First-principles data

transition-state theory on PBEsol with r2SCAN+rVV10's prefactor run on isolated Cu adatom at an Ta-alloyed A-type step edge on Cu(111) (Ta in alternate edge sites) (remark: the same calculation in r2SCAN+rVV10 missed its lab check on barriers; the added element's arrangement is assumed; the prefactor is assumed, and may be tenfold off; only a scale, as the barrier is under 3 kT) finished: per-path rate constant for interlayer exchange down the step at 100 °C = 1.7e+11 s⁻¹, per-path rate constant for interlayer exchange down the step at 250 °C = 3.4e+11 s⁻¹, per-path rate constant for interlayer exchange down the step at 400 °C = 5.1e+11 s⁻¹
transition-state theory on PBEsol with r2SCAN+rVV10's prefactor run on isolated Ir adatom at an In-alloyed B-type step edge on Ir(111) (In in alternate edge sites) (remark: the same calculation in r2SCAN+rVV10 missed its lab check on barriers; the adatom is metastable, as it's lower once it enters or rearranges the surface; the added element's arrangement is assumed; the prefactor is assumed, and may be tenfold off) finished: per-path rate constant for interlayer exchange down the step at 25 °C = 1.7e+06 s⁻¹, per-path rate constant for interlayer exchange down the step at 100 °C = 2.9e+07 s⁻¹, per-path rate constant for interlayer exchange down the step at 250 °C = 7.2e+08 s⁻¹, per-path rate constant for interlayer exchange down the step at 400 °C = 4.3e+09 s⁻¹